First-principles data

| Compound | System | Method | Remark | Result |
|---|---|---|---|---|
| amorphous InGaZnO4 with 6.9 OH per nm² | C atom (bonded to H and 2 C, and to In of the surface) of intact adsorbed MgCp2, coverage 0.86 per nm² | r²SCAN ΔSCF on r²SCAN+rVV10 geometries | not checked against measurements; one small patch, and a learned potential made the glass; the surface is metastable, as it has a lower form; partly dissociated, with a bond stretched by over 18%; a bond of the surface opens | ΔEB(C 1s) relative to C bound to H, 2 C and Mg in the free Mg(C5H5)2 molecule -0.97 eV; initial-state part of the C 1s shift (relative to C bonded to H, 2 C and Mg in gaseous MgCp2) 0.34 eV; final-state (screening) part of the C 1s shift (relative to C bonded to H, 2 C and Mg in gaseous MgCp2) -1.31 eV |
| BCl₂ on the (101) face of low-cristobalite SiO₂ bearing 4.9 single silanol groups per nm² | coverage 0.61 per nm², reacted: split into BOHCl (with OH from the surface, unbound) and Cl (on Si), 1 B-Cl bond opened | RPBE-D3//r²SCAN+rVV10 | the same calculation in r2SCAN+rVV10 missed its lab check; other products may be lower | reactive adsorption energy from the gas (negative if exothermic) -0.77 eV |